rVV10 run on In₇GaTe₃Se₅ (P3m1), neutral missing Se atom (v_{Se}) (site 3 of 5), 48-atom cell, from the pure elements finished: defect formation energy = 2.19 eV
vdW-DF3-opt1 run on Au₂Ag₇InSn₂ (Amm2), neutral antisite Ag on the Au sublattice (Ag_{Au}), 36-atom cell, from the pure elements (remark: doubtful: it includes the strain energy of another functional's geometry) finished: defect formation energy = 0.12 eV
MS-PBEl run on Mg₂IrAl₃ (R3̄m), neutral antisite Mg on the Al sublattice (Mg_{Al}), 24-atom cell, from the pure elements (remark: doubtful: it includes the strain energy of another functional's geometry) finished: defect formation energy = 0.55 eV
MACE-MPA-0 (machine-learned potential) run on Sn₃Ge₃Se₂Te₄ (P1), neutral H interstitial (Hᵢ), 24-atom cell, from the pure elements (remark: doubtful: it includes the strain energy of another functional's geometry) finished: defect formation energy = 0.88 eV
BEEF-vdW run on MoNi₉Ga₂ (P4/mmm), neutral missing Mo atom (v_{Mo}), 48-atom cell, from the pure elements (remark: doubtful: it includes the strain energy of another functional's geometry) finished: defect formation energy = 1.21 eV
MACE-MPA-0 (machine-learned potential) run on PbTi₂O₅ (Pmmn), neutral missing Pb atom (v_{Pb}), 32-atom cell, from the pure elements finished: defect formation energy = 3.42 eV
PET-OMat-S (machine-learned potential) run on Ga₂Al₃PAs₄ (R3m), neutral antisite As on the P sublattice (As_{P}), 70-atom cell, from the pure elements finished: defect formation energy = 0.13 eV
DFT-PBEsol run on K₂NaGaI₄ (P2/m), neutral antisite Na on the K sublattice (Na_{K}) (site 1 of 2), 32-atom cell, from the pure elements finished: defect formation energy = 0.46 eV
GAM run on Pd₂Au₃AgIn₃ (P6̄2m), neutral missing Au atom (v_{Au}), 27-atom cell, from the pure elements (remark: doubtful: it includes the strain energy of another functional's geometry) finished: defect formation energy = 0.67 eV
DFT-HSE06 run on bcc sodium, neutral Na vacancy (v_{Na}), 32-atom cell, from the pure elements (remark: doubtful: it includes the strain energy of another functional's geometry) finished: defect formation energy = 0.35 eV [lab value: Na (bcc, Im-3m): vacancy formation energy 0.4 eV]
PET-OMAD-S (machine-learned potential) run on YW₄O₁₂ (I4/mmm), neutral W self-interstitial (Wᵢ), 34-atom cell, from the pure elements finished: defect formation energy = 4.18 eV
DFT-PBEsol run on Ca2MgCu2 (P-3m1), neutral Cu vacancy, 30-atom cell, from the pure elements (remark: doubtful) finished: defect formation energy = 0.10 eV